Zn₄AuCuPt₂La₂ (space group P2₁/m), superlattice period 2 + 2 by DFT (r2SCAN) → mean distance from Au to its 4 nearest neighbours 2.585 Å, mean distance from Cu to its 4 nearest neighbours 2.500 Å
AuCa₂O₃ (space group C2/m) by DFT (r2SCAN) → mean distance from Au to its 4 nearest neighbours 2.220 Å